{"formula": "NaNd3GeS7", "sg": "P63", "xc": "DFT-r2SCAN", "remark": "4f levels left out", "distance to the convex hull [meV/atom]": 3, "crystal density [g/cm³]": 4.67, "measured": "density 4.905 g/cm³ (hexagonal, single crystal, calculated from X-ray cell)"}
{"formula": "Zr3SnO8", "sg": "#215", "xc": "DFT-r2SCAN", "distance to the convex hull [meV/atom]": 48, "atomisation energy per atom [eV/atom]": 6.81, "crystal density [g/cm³]": 6.41, "ΔE_f with SOC [eV/atom]": -3.224}